Calculated properties

With r²SCAN with a full core hole, we obtain for the mean spectrum of 8 random O atoms in low-density amorphous InGaZnO₄ (5.53 g/cm³) (defect-free, quenched sample 4, 1 eV broadening, energy scale calibrated to ZnO's measured peak) (remark: not checked against measurements; a learned potential made the glass) a X-ray absorption cross-section σ at O K-edge peak 1 of 2 of 0.90 Mb and a X-ray absorption cross-section σ at the 2nd of 2 O K-edge peaks of 0.82 Mb.
Calculations on the surface reaction MoO₂F₂_ads → MoOF₂_ads + O_ads on Mo(110) with 23.2 × 10¹⁴ cm⁻² of preadsorbed B (1.12 nm² cell) with rev-vdW-DF2 (remark: this method missed its lab check on clean surfaces' barriers) yield an Ea,app (from the gas-phase reactant) of -1.08 eV.